Crystal & System & Functional & Remark & Electronic energy of the entrance-channel complex relative to the separated-reactant asymptote [kJ/mol] & Electronic energy of INT1 (adduct) relative to the isolated reactants [kJ/mol] & Electronic energy change from the separated reactants to the second transition state, in which a new Si–O bond is formed [kJ/mol] & Electronic energy of the second intermediate (adduct) relative to the isolated reactants [kJ/mol] & E_rel of TS3 (2 H transfers, electronic energy, zero at isolated reactants) [kJ/mol] & Eel(INT3, adduct) − Eel(separated reactants) [kJ/mol] \\
\hline
aqueous Si-O scission with OH⁻ as the etching species (SiF₃-OSiH₃ cluster for SiO₂) & 4 further explicit waters, etchant at 1 mol/L, associative path & ωB97M-V/SMD//B3LYP-D4 & this method missed its lab check & -24.9 & -157.7 & -122.2 & -138.5 & -93.4 & -99.2 \\